| compound | space group | theory | remark | formation energy [eV/atom] |
|---|---|---|---|---|
| pyrite-type PdAs2 | - | PBEsol | doubtful: it includes the strain energy of another functional's geometry | -0.33 |
| RhPt | R-3m | PBE | - | 0.00 |
| LuLa | P-6m2 | revPBE+D3(BJ) | doubtful: it includes the strain energy of another functional's geometry | 0.09 |
| Ti2AlGaO6 | R3 | PBEsol | - | -2.63 |
| Zr3CN2 | P2_1/m | PBEsol | - | -1.66 |
| Ta3Nb4VC8 | Cm | MACE-MPA-0 (machine-learned potential) | - | -0.21 |
| Co4Ni2PtCu5 | Pmm2 | PBE | - | 0.07 |
| InAuS3 | Cc | PET-MAD-S 1.6 (machine-learned potential) | - | -0.37 |